DFT results

Ag2GaAl4 (R-3m), (11-20) surface, 4.5 Å film by LDA => density of states N(E) averaged over approximately E_F ± 0.2 eV 0.354 states/eV per atom
Zn2Ni3Ti (P-3m1), (10-10) face, thickness t = 10.6 Å by r2SCAN+rVV10 => density of states N(E) averaged over approximately E_F ± 0.2 eV 0.668 states/eV per atom
CuZr2Hf (P4/mmm), (110) face, thickness t = 4.4 Å by optB88-vdW => density of states N(E) averaged over approximately E_F ± 0.2 eV 1.102 states/eV per atom
Zn4Rh5Si (P4/mmm), (101) face, thickness t = 11.6 Å by HSE06 => density of states N(E) averaged over approximately E_F ± 0.2 eV 0.296 states/eV per atom